Compound  Symmetry  Method  Bulk elastic modulus [GPa]  experiment
BaPd4Ag  Cmmm, No. 65  r2SCAN  98  -
delafossite LaCuO2  -  r2SCAN  108  bulk modulus 154 GPa (delafossite, powder, 298 K, 3rd-order Birch-Murnaghan fit, high-pressure XRD)
La3Ti4O12  Im-3  PBE  180  -
Sc3TiAs2S2  P4/mmm, No. 123  r2SCAN  96  -